LaSiAl in P63/mmc | PBEsol | room-temperature resistivity 28.6 micro-ohm cm
ScTi2PtN in I4/mcm | PBEsol | room-temperature resistivity 36.8 micro-ohm cm
LaCuAl5 in P4/mmm | r2SCAN | room-temperature resistivity 21.0 micro-ohm cm
LaNiCu2 in R3m | r2SCAN | room-temperature resistivity 26.1 micro-ohm cm
Nb2Ti2CN in Pm, fixed Hf2Ti2CN cell | PBEsol | room-temperature resistivity 45.9 micro-ohm cm
PtCuAl2 in I-4m2 | r2SCAN | room-temperature resistivity 8.5 micro-ohm cm
BaMg2CdGa in I4mm | r2SCAN | room-temperature resistivity 27.6 micro-ohm cm
ZrTiN2 in P4/mmm | PBEsol | room-temperature resistivity 19.2 micro-ohm cm